Simulation summary

With r²SCAN+D3(BJ), we obtain for BiLi4Nb2O12Ta [R3, No. 146] (+3% uniaxial strain along [0001]) a V/N of 10.8 Å³ per atom.